DFT results

Ti2CuAl (Pmmm, orthorhombic), (110) surface plane, film thickness 9.2 Å
functional: rev-vdW-DF2
E_surf: 1.93 J m-2

Zn5S3SeTe (Imm2, orthorhombic), (100) surface plane, film thickness 8.0 Å
functional: DFT-PBE
E_surf: 0.30 J m-2

CoCu (R-3m, rhombohedral), (11-20) surface plane, film thickness 3.7 Å
functional: PBE+rVV10L
remark: doubtful: it includes the strain energy of another functional's geometry
E_surf: 2.26 J m-2

PdNiGe2 (Pmc21), (010) surface, 17.8 Å film
functional: DFT-r2SCAN
remark: doubtful: it includes the strain energy of another functional's geometry
E_surf: 1.55 J m-2

AlN (F-43m), (110) surface, 6.2 Å film
functional: PET-MAD-S 1.6 (machine-learned potential)
E_surf: 2.48 J m-2

LuAl3 (P63/mmc, hexagonal), (0001) surface plane, film thickness 9.2 Å
functional: LDA (VWN)
remark: doubtful: it includes the strain energy of another functional's geometry
E_surf: 1.47 J m-2

CoAg (P-6m2, hexagonal), (11-20) surface plane, film thickness 9.3 Å
functional: DFT-PBEsol
E_surf: 1.17 J m-2

Na3AsS4 (I-43m, cubic), (001) surface plane, film thickness 10.5 Å
functional: PET-MAD-S 1.6 (machine-learned potential)
E_surf: 0.31 J m-2

rock-salt YBi (Fm-3m), (001) surface, 9.5 Å film
functional: MACE-MPA-0 (machine-learned potential)
E_surf: 0.47 J m-2

Ag3Ge (P-6m2, hexagonal), (11-20) surface plane, film thickness 5.7 Å
functional: MACE-MPA-0 (machine-learned potential)
E_surf: 0.65 J m-2

Na2PdC2 (P-3m1), (11-20) surface, 6.7 Å film
functional: DFT-PBEsol
E_surf: 0.46 J m-2

Zr4CP4 (I4/mmm, tetragonal), (100) surface plane, film thickness 4.6 Å
functional: DFT-PBEsol
E_surf: 0.84 J m-2

wurtzite MgTe (P63mc, hexagonal), (10-10) surface plane, film thickness 15.8 Å
functional: DFT-r2SCAN
E_surf: 0.35 J m-2

Cs2NiF6 (Fm-3m, cubic), (110) surface plane, film thickness 9.4 Å
functional: DFT-PBEsol
E_surf: 0.17 J m-2

GaAl3PAs3 (Cm), (010) surface, 8.0 Å film
functional: DFT-PBE
E_surf: 0.70 J m-2

MnP-type NiSi (Pnma), (001) surface, 8.3 Å film
functional: DFT (LDA)
remark: doubtful: it includes the strain energy of another functional's geometry
E_surf: 2.18 J m-2

KHS (P21/m, monoclinic), (100) surface plane, film thickness 8.4 Å
functional: MACE-MPA-0 (machine-learned potential)
E_surf: 0.26 J m-2

Ti2HfCN2 (Imm2, orthorhombic), (010) surface plane, film thickness 4.3 Å
functional: DFT-PBEsol
E_surf: 1.78 J m-2

GaAlN2 (R3m, rhombohedral), (11-20) surface plane, film thickness 4.7 Å
functional: DFT (LDA)
remark: doubtful: it includes the strain energy of another functional's geometry
E_surf: 2.52 J m-2

Hf3C2N (I4/mmm), (001) surface, 6.9 Å film
functional: DFT-PBE
remark: doubtful: it includes the strain energy of another functional's geometry
E_surf: 1.84 J m-2

cubic ScN, (001) surface plane, film thickness 8.9 Å
functional: DFT-PBEsol
E_surf: 1.35 J m-2

wurtzite AlSb, (10-10) surface plane, film thickness 3.8 Å
functional: PET-OMat-S (machine-learned potential)
E_surf: 0.42 J m-2

MnCrGe2 (Fm-3m, cubic), (110) surface plane, film thickness 6.2 Å
functional: DFT (LDA)
E_surf: 1.27 J m-2

InAlNSb (P3m1, trigonal), (11-20) surface plane, film thickness 9.7 Å
functional: r²SCAN+D3(BJ)
remark: doubtful: it includes the strain energy of another functional's geometry
E_surf: 0.31 J m-2

Ti2RuCu (P4/mmm), (110) surface, 4.3 Å film
functional: DFT-PBEsol
E_surf: 2.09 J m-2

HfZrAu4 (C2/m), (100) surface, 8.7 Å film
functional: DFT-PBE
remark: doubtful: it includes the strain energy of another functional's geometry
E_surf: 1.65 J m-2

CaSc2ZrO6 (P21/c, monoclinic), (010) surface plane, film thickness 5.1 Å
functional: DFT-PBE
remark: doubtful: it includes the strain energy of another functional's geometry
E_surf: 0.66 J m-2

Ni (Fm-3m), (001) surface, 3.5 Å film
functional: DFT-PBE
remark: doubtful: it includes the strain energy of another functional's geometry
E_surf: 2.21 J m-2
lab value: Ni (Fm-3m): mean surface energy 2.3 J/m²

Mo (Im-3m, cubic), (001) surface plane, film thickness 9.5 Å
functional: rSCAN
remark: doubtful: it includes the strain energy of another functional's geometry
E_surf: 3.32 J m-2
lab value: Mo (Im-3m): mean surface energy 1.96 J/m² (solid at melting point)

rutile VO2, (100) surface plane, film thickness 11.3 Å
functional: DFT-PBEsol
E_surf: 0.70 J m-2

MgAl (Fd-3m, cubic), (001) surface plane, film thickness 4.2 Å
functional: AM05
E_surf: 0.98 J m-2

D03 Fe3Co, (110) surface plane, film thickness 6.0 Å
functional: PET-OMat-S (machine-learned potential)
E_surf: 2.46 J m-2